DFT results

TiMoAs2 [Pmc21] (-1% uniaxial strain along [001]) was studied in r2SCAN, where its atomic volume equals 17 Å3/atom.

Fe₅Pt₄Mn [P4/mmm, tetragonal] was studied in PET-OMat-S (machine-learned potential), where its atomic volume equals 13 Å3/atom.